Task: estimate the HSE06 result for Pd on Al's site in wurtzite AlN in P63mc (charge +1, spin 1, about C3v symmetry, nucleus: N with 3 Al at 1.88 to 1.91 Å and 1 Pd at 2.04 Å, 2.04 Å from the atom with the most spin, mean of 3 alike).
Answer: isotropic part of the nitrogen-14 hyperfine tensor 9.42 MHz, axial part b of the ¹⁴N hyperfine interaction (A∥ = a_iso + 2b) 6.88 MHz, ¹⁴N quadrupole coupling constant e²qQ/h 3.30 MHz, nuclear quadrupole coupling asymmetry η 0.02, Voronoi spin population of the atom 0.338 electrons and spin-up minus spin-down s occupation in the atom's PAW sphere 0.011 electrons

Q: What does DD-PBE0 on HSE06 geometries give for W_Ga in wurtzite gallium mononitride in P6_3mc, no. 186 (charge +1, spin 1, about C3v symmetry, nucleus: N with 4 Ga at 1.93 to 1.96 Å, 4.48 Å from the atom with the most spin, mean of 6 alike)?
A: The isotropic part of the nitrogen-14 hyperfine tensor is 0.68 MHz, the axial part b of the ¹⁴N hyperfine interaction (A∥ = a_iso + 2b) is 0.11 MHz, the ¹⁴N quadrupole coupling constant e²qQ/h is 0.08 MHz and the Voronoi spin population of the atom is 0.003 electrons.

Task: estimate the PBEsol on HSE06 geometries result for Cd on Si's site in beta-Si3N4 in P63/m (charge 0, spin 1, about Cs symmetry, nucleus: N with 2 Si at 1.64 to 1.66 Å and 1 Cd at 2.03 Å, 3.41 Å from the atom with the most spin, mean of 2 alike).
Answer: isotropic part of the nitrogen-14 hyperfine tensor 1.14 MHz, axial part b of the ¹⁴N hyperfine interaction (A∥ = a_iso + 2b) 1.66 MHz, ¹⁴N quadrupole coupling constant e²qQ/h -1.39 MHz and Voronoi spin population of the atom 0.076 electrons

Task: estimate the PBEsol on HSE06 geometries result for Si_B-Si_B in h-boron nitride (at the measured lattice, charge +1, spin 1/2, about C1 symmetry, nucleus: N with 2 B at 1.43 Å and 1 Si at 1.69 Å, 1.69 Å from the atom with the most spin).
Answer: isotropic part of the nitrogen-14 hyperfine tensor 19.0 MHz, axial part b of the ¹⁴N hyperfine interaction (A∥ = a_iso + 2b) 3.05 MHz, ¹⁴N quadrupole coupling constant e²qQ/h -1.09 MHz and Voronoi spin population of the atom 0.058 electrons